According to PBEsol on r²SCAN geometries, amorphous Pd₈₀Si₂₀ with one Pd atom replaced by Zr (mean over sites) (remark: not checked against measurements; a learned potential made the glass; some hops differ from the host atom's; sites were chosen for an easy hop of the host's atom) has an attractive interaction energy with a neighbouring Pd vacancy (negative if repulsive) of 0.09 eV.